* amorphous InGaZnO4, O atom (bonded to 2 Ga and 1 Zn; 2.95 Å from the defect) at an O vacancy (charge +2; the missing O was bonded to 2 Ga and 1 Zn; nearest metals Ga at 2.3 Å, Zn at 2.6 Å, Ga at 3.0 Å, Ga at 3.4 Å and Zn at 3.4 Å): DFT-r2SCAN (remark: not checked against measurements; a learned potential made the glass; without the cell's charged background, about 0.2 eV higher per unit of positive charge; with the core hole its sign may differ) initial-state ΔBE(O 1s) vs. the O mean in the defect-free film 0.17 eV, defect-induced initial-state shift in the O 1s binding energy of the same atom 0.10 eV